{"compound": "ordered Hf0.5Zr0.5O2", "space_group": "I41/a", "system": "(110) slab, 3.5 Å film", "method": "DFT (LDA)", "nearest-neighbor distance averaged over all atoms [Å]": 1.971, "film thickness t from the outermost nuclear positions [Å]": 1.907, "minimum nearest-neighbour distance [Å]": 1.967}
{"compound": "ε-iron", "system": "(0001) slab, 3.8 Å film", "method": "DFT (LDA)", "remark": "doubtful", "nearest-neighbor distance averaged over all atoms [Å]": 2.246, "film thickness t from the outermost nuclear positions [Å]": 1.765, "minimum nearest-neighbour distance [Å]": 2.246}
{"compound": "skippenite (Bi2Se2Te)", "system": "sheet, 2 layers", "method": "PBE+D3(BJ)", "nearest-neighbor distance averaged over all atoms [Å]": 2.945, "distance between the outermost atomic planes [Å]": 16.99, "average layer-to-layer distance [Å]": 9.698}
{"compound": "Pb5S4Se", "space_group": "Immm", "system": "(100) surface, 4.3 Å film", "method": "DFT-PBE", "nearest-neighbor distance averaged over all atoms [Å]": 2.748, "film thickness t from the outermost nuclear positions [Å]": 1.978, "minimum nearest-neighbour distance [Å]": 2.725}
{"compound": "SnGeSTe", "space_group": "R3m", "system": "(11-20) slab, 6.2 Å film", "method": "DFT-PBEsol", "nearest-neighbor distance averaged over all atoms [Å]": 2.566, "film thickness t from the outermost nuclear positions [Å]": 4.264, "minimum nearest-neighbour distance [Å]": 2.444}
{"compound": "Mg2ZnO3", "space_group": "Immm", "system": "(010) surface, 8.6 Å film", "method": "DFT-PBE", "nearest-neighbor distance averaged over all atoms [Å]": 2.119, "film thickness t from the outermost nuclear positions [Å]": 6.509, "minimum nearest-neighbour distance [Å]": 2.089}
{"compound": "GaP (gallium phosphide)", "system": "(110) slab, 17.3 Å film", "method": "DFT-PBEsol", "nearest-neighbor distance averaged over all atoms [Å]": 2.340, "film thickness t from the outermost nuclear positions [Å]": 15.80, "minimum nearest-neighbour distance [Å]": 2.317}
{"compound": "ZrHfCN", "space_group": "R3m", "system": "(11-20) slab, 9.7 Å film", "method": "DFT-PBEsol", "nearest-neighbor distance averaged over all atoms [Å]": 2.193, "film thickness t from the outermost nuclear positions [Å]": 8.073, "minimum nearest-neighbour distance [Å]": 2.121}
{"compound": "Al6P3Sb2As", "space_group": "C2", "system": "(100) slab, 12.3 Å film", "method": "DFT-PBE", "nearest-neighbor distance averaged over all atoms [Å]": 2.435, "film thickness t from the outermost nuclear positions [Å]": 11.07, "minimum nearest-neighbour distance [Å]": 2.342}
{"compound": "RhRu", "space_group": "C2/m", "system": "(001) slab, 16.5 Å film", "method": "DFT-r2SCAN", "nearest-neighbor distance averaged over all atoms [Å]": 2.619, "film thickness t from the outermost nuclear positions [Å]": 14.70, "minimum nearest-neighbour distance [Å]": 2.590}
{"compound": "ordered In0.5Ga0.5Se", "space_group": "R3m", "system": "sheet, 1 layer", "method": "PBE+D3(BJ)", "nearest-neighbor distance averaged over all atoms [Å]": 2.572, "distance between the outermost atomic planes [Å]": 5.131, "lattice constant a [Å]": 3.889}
{"compound": "SrTe (strontium telluride)", "system": "(110) film, about 9 Å thick, with Ba for the outermost Sr", "method": "DFT-PBEsol", "nearest-neighbor distance averaged over all atoms [Å]": 3.289, "distance between the outermost atomic planes [Å]": 7.240, "minimum distance d_min from a substitution site to any atom in the rest of the slab [Å]": 3.309}
{"compound": "ordered Hf0.5Ti0.5Si2", "space_group": "Amm2", "system": "(010) slab, 7.2 Å film", "method": "DFT-PBEsol", "nearest-neighbor distance averaged over all atoms [Å]": 2.487, "film thickness t from the outermost nuclear positions [Å]": 5.948, "minimum nearest-neighbour distance [Å]": 2.376}
{"compound": "GaIn5Te3Se3", "space_group": "Cm", "system": "sheet, 2 layers", "method": "r²SCAN+D3(BJ)", "nearest-neighbor distance averaged over all atoms [Å]": 2.637, "distance between the outermost atomic planes [Å]": 14.31, "average layer-to-layer distance [Å]": 8.698}
{"compound": "NiCoFe2", "space_group": "Pmmm", "system": "(110) slab, 5.9 Å film", "method": "DFT (LDA)", "nearest-neighbor distance averaged over all atoms [Å]": 2.400, "film thickness t from the outermost nuclear positions [Å]": 3.992, "minimum nearest-neighbour distance [Å]": 2.390}
{"compound": "D023 zirconium trialuminide", "system": "(100) slab, 4.0 Å film", "method": "DFT-PBE", "nearest-neighbor distance averaged over all atoms [Å]": 2.731, "film thickness t from the outermost nuclear positions [Å]": 3.015, "minimum nearest-neighbour distance [Å]": 2.604}